We ran r²SCAN+rVV10 on an antipolar o-Hf0.5Zr0.5O2 (001) film (Pbca, freestanding, 6 cation layers thick) (indices based on a 10.0 × 5.2 × 5.1 Å unit cell, alternating Hf/Zr layers, 2 NH substituted for O per 53 Å² on each side) (remark: the same calculation in HSE06 missed its lab check; sensitive to the arrangement of H; the k-mesh can miss a band edge) and found that its ionisation potential from the bulk valence band maximum averaged over the two faces is 7.14 eV.